Simulation summary

compound  case  theory  V–O bond length [Å]  min. V-Cl bond distance [Å]  largest bond length d(V–Cl) [Å]
gaseous trichlorooxovanadium (VOCl3)  V atom (bonded to O and 3 Cl), one molecule in free space  r2SCAN+rVV10  1.56  2.13  2.14